First-principles data

- bixbyite In2O3 (Ia-3), Cu on In's site, charge -1, spin 1/2, on the In site with 6 O at a mean 2.19 Å, about C2 symmetry, nucleus: Cu with 4 O at 1.99 to 2.17 Å, part of the defect and with the most spin: PBEsol on HSE06 geometries (remark: transition-metal guests' couplings missed their lab check; much of the isotropic part may be the PAW potential's error; the orbital term is left out, and may be large) copper-63 isotropic hyperfine parameter -287 MHz
- LuB4 (P4/mbm, #127), at the r2SCAN equilibrium geometry: DFT-PBEsol a-axis ρ₀λ figure of merit in the constant-mean-free-path approximation 41.0 ×10⁻¹⁶ Ω m², product of bulk resistivity and electron mean free path for current along c, with constant mean free path 18.2 ×10⁻¹⁶ Ω m², ρλ (constant λ, from direction-averaged σ) 28.9 ×10⁻¹⁶ Ω m²
- O-substituted wurtzite AlN (anion-site fraction 6.25%) with compensating cation vacancies (cation-site fraction 2.08%), (0001) film at +1% biaxial strain, Al47N45O3 cell, single domain: DFT (r2SCAN) (remark: not checked against measurements) piezoelectric stress coefficient e33 1.62 C m⁻², piezoelectric stress coefficient e31 -0.58 C m⁻², piezoelectric stress coefficient e15 -0.24 C m⁻², effective piezoelectric stress coefficient e31,f of a clamped film -1.07 C m⁻²
- B at the coincidence boundary between Mo (110) and hexagonal wurtzite AlN (000-1) terminated by N, 1 solute per 0.84 nm², 6:5 surface unit cell match, twist angle 19.5°, AlN strain 1.4% and -0.6%: DFT (r2SCAN) (remark: not checked against measurements; an idealized interface, with no sites tried inside the AlN) fracture-surface segregation energy of an interstitial solute relative to bulk Mo, solute on the Mo side (negative if bound) -1.73 eV
- fluorinated alpha-Al2O3(0001), 15.3 F/nm², ligand transfer F* + BCl3 → Cl* + BFCl2, which hands Cl to a top Al atom (originally bonded to 3 O and 3 F; already with 2 Cl in place of as many F), 1.37 nm² surface cell: HSE06-D3(BJ)//r2SCAN+rVV10 (remark: r2SCAN+rVV10 missed its lab check on barriers; a lower path may exist; a surface atom is also pulled from its site) barrier height measured from the adsorbed state 2.13 eV, transition state energy with respect to the separated reactants 1.71 eV, energy barrier of the back reaction from the adsorbed products 0.54 eV, overall activation barrier including product desorption (maximum energy increase from any state to a subsequent one) 2.13 eV
- amorphous In-Ga mixed oxide with a molar In-to-Ga ratio of 1:2, In atom (with a share of the trapped electrons; neighbours O at 2.08, 2.15, 2.16, 2.23 and 2.30 Å; nearest metal In at 2.72 Å; 5.31 Å from the defect) at interstitial H (charge -1; as a hydroxyl; nearest metals Ga at 2.4 Å, In at 2.5 Å, In at 2.8 Å, Ga at 2.9 Å and Ga at 3.0 Å): DFT (r2SCAN) (remark: such values missed their lab check, which had only other elements; a learned potential made the glass; it may ionize in a larger cell; metals trap two of the electrons, and in HSE06 such forms are almost never as stable as charge +1) C_Q (e²qQ/h) of ¹¹⁵In 211 MHz, electric-field-gradient (EFG) asymmetry η 0.10
- wurtzite AlN, substitutional Sb impurity at the Al site, defects of charge -2 at 1×10²⁰ cm⁻³, no scattering by free electrons or holes, mean over crystal directions: HSE06 (partly with r2SCAN force constants) + T-matrix and Boltzmann transport (remark: the same calculation in r2SCAN missed its lab check on dopants that give free carriers; from a small supercell, whose images affect the defect strongly) lattice thermal conductivity κ_L at 300 K in the mass-only approximation for defect scattering 139 W m-1 K-1
- the reaction CHNC* → CNC* + H* on Co(0001): optB88-vdW//rev-vdW-DF2 (remark: the same calculation in rev-vdW-DF2 missed its lab check) forward activation barrier from the adsorbed reactant 0.70 eV